Simulation summary

[AMSET (on HSE06's bands)] RhIrSe3 [R-3], wavelength: 850, thickness: 800, diameter: 10, bias: 2.8, gap: HSE06, bands: hse06: electron mobility (μ_e) in the PD = 270.6 cm² V⁻¹ s⁻¹, hole mobility in the photodiode = 1444.3 cm² V⁻¹ s⁻¹
[AMSET (on r²SCAN's bands)] MgIn2O4 (magnesium indium oxide) [P4122, tetragonal], wavelength: 266, thickness: 1200, diameter: 40, bias: 3, gap: HSE06, bands: semilocal: electron mobility (μ_e) in the PD = 232.3 cm² V⁻¹ s⁻¹, hole mobility in the photodiode = 6.7 cm² V⁻¹ s⁻¹